DFT results

formula  space group  case  method  remark  result
La2NiRhGe6  No. 38  -  DFT-PBEsol  -  bulk modulus 106 GPa
AlBN2  No. 26  -  vdW-DF3-opt1  -  volume 8 Å³/atom
W3MoS5Se3  No. 156  +1.6% uniaxial strain parallel to [11-20]  GFN1-xTB (tight binding)  doubtful: it relaxed to a cell whose proportions differ from the given one's by over 8%  lowest optical phonon at the zone centre (negative if imaginary) 14.37 cm⁻¹
BaNiCu2  No. 166  -  WC  -  density of states within about 0.2 eV of the Fermi level 0.558 states/eV per atom; mean Fermi velocity 4.518 10⁵ m/s